First-principles data

- UCs2S2F2 (C2/m): r2SCAN+rVV10 mean net atomic charge of Cs from Bader analysis 0.85 e, mean net atomic charge of U from Bader analysis 2.35 e, mean net atomic charge of S from Bader analysis -1.25 e, mean net atomic charge of F from Bader analysis -0.78 e